Simulation summary

[rev-vdW-DF2] reaction Rh(hfac)(CO)2* → Rh(hfac)(CO)* + CO* on Rh(111), hfac: hexafluoroacetylacetonate: Rh-C distance in the transition state (breaking bond) = 2.93 Å, magnitude of the transition state's imaginary frequency (rigid slab) = 157 cm-1, net Bader charge on the adsorbate in the transition state = -0.85 e, zero-point correction to the forward barrier = -0.03 eV
[rev-vdW-DF2] the reaction Rh(CH3C(O)CC(CH3)O)* → Rh* + CH3C(O)CC(CH3)O* on Al/Rh-terminated RhAl(110): Rh-C distance in the transition state (breaking bond) = 2.74 Å, magnitude of the transition state's imaginary frequency (rigid slab) = 27 cm-1, net Bader charge on the adsorbate in the transition state = -2.20 e, zero-point correction to the forward barrier = 0.03 eV